First-principles data

| crystal | symmetry | method | average phonon frequency (HSE06) [cm^-1] | zero-point vibrational energy calculated with HSE06 [meV/atom] | wavenumber of the softest cell-doubling phonon with the HSE06 hybrid functional (negative when imaginary) [cm^-1] | highest HSE06 phonon frequency [cm^-1] | HSE06 rms displacement of O along one axis at 0 K [angstrom] | average O force constant calculated with the HSE06 hybrid functional [N/m] |
|---|---|---|---|---|---|---|---|---|
| orthorhombic Al8SiO14 | Pmc2_1 | harmonic phonons in HSE06 (as a correction to r2SCAN's) | 505 | 93.9 | 32 | 1091 | 0.0521 | 323 |